Formula & Symmetry & Method & Remark & Result \\
\hline
CoZn & I4$_1$/amd & DFT (r2SCAN) & the magnetic order is undecided & maximum local magnetic moment 1.66 μ_B; μ_0M_s 0.75 T; absolute value of the spin polarization at E$_F$ 61 %; ferromagnetic stabilization energy relative to the lowest competing magnetic order 1.3 meV per magnetic atom \\
La$_3$SiO & Pnma & DFT (r2SCAN) & the magnetic order is undecided & maximum local magnetic moment 0.10 μ_B; μ_0M_s 0.08 T; absolute value of the spin polarization at E$_F$ 6 % \\
Ta$_2$V$_4$O$_9$ & Pbcn & r2SCAN+U & - & maximum local magnetic moment 2.10 μ_B; μ_0M_s 0.00 T; ferromagnetic stabilization energy relative to the lowest competing magnetic order -239 meV per magnetic atom \\
Mn$_4$Fe$_8$GeSi$_3$ & R$\bar{3}$m & DFT (r2SCAN) & - & maximum local magnetic moment 2.80 μ_B; μ_0M_s 0.00 T; absolute value of the spin polarization at E$_F$ 0.00 %; ferromagnetic stabilization energy relative to the lowest competing magnetic order -89 meV per magnetic atom \\